Compound, Space group, Theory, Result
tetragonal ordered Mg0.25Zn0.25Cd0.25Hg0.25Se, "I-4, no. 82", PET-OMat-S (machine-learned potential), shear modulus (Hill average) 17.80 GPa; Young's modulus (Hill average) 47.28 GPa; highest zone-centre vibration of the computed cell 261.0 cm⁻¹; energy of mixing from Mg2CdHgSe4 and Zn2CdHgSe4 in the I-42m structure 0.787 meV/atom; Poisson's ratio (Hill average) 0.328; longitudinal speed of sound in a polycrystal 3.593 km/s
rhombohedral Na3WO3F3, "R3, no. 146", r²SCAN, shear modulus (Hill average) 27.62 GPa; Young's modulus (Hill average) 70.48 GPa; elastic constant C11 96.43 GPa; elastic constant C12 39.58 GPa; elastic constant C13 33.08 GPa